DFT results

crystal & system & method & remark & result \\
\hline
the reaction Me-amd* + HCOOH* → HMe-amd* + HCOO* on Ru(0001) & HMe-amd: N,N'-dimethylacetamidine, Me-amd: N,N'-dimethylacetamidinate & harmonic transition-state theory on optB88-vdW//rev-vdW-DF2 & the same calculation in rev-vdW-DF2 missed its lab check on barriers & common logarithm of the rate constant of the forward reaction in s⁻¹ per site, at 200 °C and unit coverages 9.6; common logarithm of the rate constant of the forward reaction in s⁻¹ per site, at 300 °C and unit coverages 9.9; common logarithm of the rate constant of the forward reaction in s⁻¹ per site, at 400 °C and unit coverages 10.1; lg(k_rev/s⁻¹) at 300 °C, site-normalised, unit coverages 5.9 \\
elementary step CH2CO* + * → CH2C* + O* on Mo(321) & - & harmonic transition-state theory on rev-vdW-DF2 & this method missed its lab check on barriers & log10 of the forward rate coefficient in s⁻¹ at 200 °C 9.9; log10 of the forward rate coefficient in s⁻¹ at 300 °C 10.5; log10 of the forward rate coefficient in s⁻¹ at 400 °C 10.9; lg(k_rev/s⁻¹) at 300 °C, site-normalised, unit coverages -3.9; log10 of the probability of reaction per surface impingement from the gas at 300 °C 0.0 \\